{"compound": "gaseous MoO2Br⁻", "system": "triplet, anion of: bromodioxomolybdenum", "method": "r²SCAN-D4//ωB97X-D3(BJ)", "remark": "the singlet is spin-contaminated, so the true gap may differ much; a ground state's spin is unsure", "E(singlet) − E(triplet) [eV]": 0.05}
{"compound": "gaseous IrCl3(OH)⁻", "system": "triplet, anion of: trichloro(hydroxo)iridium", "method": "PBE0-D3(BJ)//ωB97X-D3(BJ)", "remark": "the singlet is spin-contaminated, so the true gap is probably about twice this", "E(singlet) − E(triplet) [eV]": 0.27}
{"compound": "gaseous Zn(NMe2)⁺", "system": "triplet, cation of: (dimethylamido)zinc", "method": "B2GP-PLYP-D3(BJ)//ωB97X-D3(BJ)", "remark": "the singlet is spin-contaminated, so the true gap is probably about twice this", "E(singlet) − E(triplet) [eV]": 0.13}
{"compound": "gaseous IrI2⁻", "system": "triplet, anion of: iridium diiodide", "method": "ωB97M-V//ωB97X-D3(BJ)", "remark": "the singlet is spin-contaminated, so the true gap is probably about twice this", "E(singlet) − E(triplet) [eV]": 0.40}